We ran LAK + Boltzmann transport with a constant mean free path on tetragonal MgRuSn4 in I4/mcm (r²SCAN geometry) (remark: not checked against measurements) and found that its [ρ(B) − ρ(0)]/ρ(0) (orbital, B ⊥ J, mean of three axes, Bλ = 100 T nm) is 4.7 %, its [ρ(B) − ρ(0)]/ρ(0) (orbital, B ⊥ J, mean of three axes, Bλ = 1000 T nm) is 130 %, its ordinary (orbital) longitudinal magnetoresistance averaged over three axes at a field–mean-free-path product of 100 T nm is 1.8 % and its ordinary (orbital) longitudinal magnetoresistance averaged over three axes at a field–mean-free-path product of 1000 T nm is 20 %. We ran transition-state theory on r²SCAN+rVV10 on the reaction Si-N + H2 → Si-H + H-N of one molecule with one Si-N bond in amorphous SiOCN with 11% H (modelled as Si40O40N18C10H14) (at one 1.71 Å bond picked as typical, with the attacked Si bonded to 1 O and 3 N, and the leaving N to 3 Si at angles of 117° and 135° to the bond) (remark: not checked against measurements; the glass is a bond-switching model; the attacked bond doesn't fully break; a higher saddle may lie on the way; no tunnelling or back reaction) and found that its log10 prefactor (s⁻¹, incl. ZPE term, 25 °C) is 13.2, its log10 of the reaction rate constant k in s⁻¹ at 400 °C, starting from the molecular precursor state beside the bond is 3.5, its reaction rate per bond at 400 °C in equilibrium with a gas reservoir at 1 bar (log10 of the value in s⁻¹) is -14.8, its log10 prefactor (s⁻¹, incl. ZPE term, 400 °C) is 12.7, its log10 of the reaction rate constant k in s⁻¹ at 900 °C, starting from the molecular precursor state beside the bond is 7.2 and its reaction rate per bond at 900 °C in equilibrium with a gas reservoir at 1 bar (log10 of the value in s⁻¹) is -5.9. When a Cl atom (bonded to B) of intact adsorbed BCl3 on bare (010) surface of NiSi (space group Pnma, b < a and b < c) (at a coverage of 0.89/nm²) is calculated with r²SCAN+rVV10 (remark: the thin slab distorts; the surface is metastable, as it has a lower form; at best metastable, as a reacted form is lower), the bonded Cl–B distance is 1.79 Å and the vertical offset Δz from the highest non-H atom of the pre-adsorption surface is 3.5 Å. We ran RPBE on Mo at the Σ13 (31-40)[0001] STGB in hcp Ru (one impurity atom per 0.83 nm²) (remark: only its sign in r2SCAN was checked against measurements; the host has moments that may be an artifact) and found that its Rice-Wang change in work of separation per solute atom, solute left in its as-cleaved position (negative if embrittling) is 0.30 eV. When the (101) twin boundary in the monoclinic phase of ZrO2 is calculated with DFT (PBEsol) (remark: not checked against measurements; a lower structure may exist), the work of separation into two free surfaces is 2.69 J/m2. When the reaction MoO2Cl2 → MoO2Cl* + Cl* at a full inhibitor layer of (dimethylamino)trimethylsilane (bound by SiMe3(NMe2) + H* → SiC3H9* + C2H7N; 2.5 per nm²) on amorphous HfO2 with 6.7 OH/nm² (lateral cell area 1.19 nm², under 10 Pa of gas) is calculated with transition-state theory on optB88-vdW//r²SCAN+rVV10 (remark: not checked against measurements; one patch of a glass that a learned potential made; with estimated vibrations), the log10 of the first-order rate constant for reaction of the adsorbed species, in s⁻¹, at 400 °C is 3.5. When Ni on Mg's site in MgO in Fm-3m (neutral, 2 unpaired electrons, 1e20 defects/cm³, 300 K, relaxation-time approximation) is calculated with HSE06 (partly with r²SCAN force constants) + T-matrix and Boltzmann transport (remark: the same calculation in r2SCAN missed its lab check; leaves out scattering by the defect's spin or reorientation), the phonon frequency at 50% thermal conductivity accumulation is 6.2 THz and the MFP at the 50% point of the phonon thermal conductivity accumulation function is 31 nm. When electron-impact cracking of GaH2(OH) gas to GaH(OH)⁺ + H + 2e⁻ is calculated with PBE0-D3(BJ)//ωB97X-D3(BJ) (remark: not checked against measurements), the thermochemical reaction threshold ΔE(0 K) is 10.51 eV.